Computed values

## monoclinic C6H8CuIN2 in No. 14
r2SCAN+rVV10 results
mean atoms-in-molecules (AIM) basin volume for N: 14.9 Å3
mean atoms-in-molecules (AIM) basin volume for H: 6.9 Å3
mean atoms-in-molecules (AIM) basin volume for Cu: 14.1 Å3
mean atoms-in-molecules (AIM) basin volume for C: 9.6 Å3
mean atoms-in-molecules (AIM) basin volume for I: 41.5 Å3

## orthorhombic CaHf4N6 in No. 63
r2SCAN meta-GGA results
mean atoms-in-molecules (AIM) basin volume for Ca: 11.7 Å3
mean atoms-in-molecules (AIM) basin volume for Hf: 10.7 Å3
mean atoms-in-molecules (AIM) basin volume for N: 14.1 Å3

## Ca4Ag2In in P63/mmc
r2SCAN meta-GGA results
mean atoms-in-molecules (AIM) basin volume for Ca: 16.5 Å3
mean atoms-in-molecules (AIM) basin volume for Ag: 38.4 Å3
mean atoms-in-molecules (AIM) basin volume for In: 55.8 Å3

## monoclinic BaCaVO(PO4)2 in No. 14
r2SCAN+U results
mean atoms-in-molecules (AIM) basin volume for Ba: 24.4 Å3
mean atoms-in-molecules (AIM) basin volume for Ca: 11.7 Å3
mean atoms-in-molecules (AIM) basin volume for V: 7.4 Å3
mean atoms-in-molecules (AIM) basin volume for P: 2.8 Å3
mean atoms-in-molecules (AIM) basin volume for O: 14.9 Å3

## monoclinic Pb3S2Cl2 in No. 12
r2SCAN+rVV10 results
mean atoms-in-molecules (AIM) basin volume for Pb: 27.0 Å3
mean atoms-in-molecules (AIM) basin volume for S: 33.5 Å3
mean atoms-in-molecules (AIM) basin volume for Cl: 30.5 Å3

## HfCo2Sn2 in Pmmn
r2SCAN meta-GGA results
mean atoms-in-molecules (AIM) basin volume for Hf: 14.3 Å3
mean atoms-in-molecules (AIM) basin volume for Co: 15.2 Å3
mean atoms-in-molecules (AIM) basin volume for Sn: 21.2 Å3

## rhombohedral Na2ZnTi3O8 in No. 160
r2SCAN meta-GGA results
mean atoms-in-molecules (AIM) basin volume for Na: 8.7 Å3
mean atoms-in-molecules (AIM) basin volume for Zn: 12.6 Å3
mean atoms-in-molecules (AIM) basin volume for Ti: 6.9 Å3
mean atoms-in-molecules (AIM) basin volume for O: 15.2 Å3

## orthorhombic PbTiS3 in No. 62
r2SCAN meta-GGA results
mean atoms-in-molecules (AIM) basin volume for Pb: 23.8 Å3
mean atoms-in-molecules (AIM) basin volume for Ti: 9.0 Å3
mean atoms-in-molecules (AIM) basin volume for S: 25.9 Å3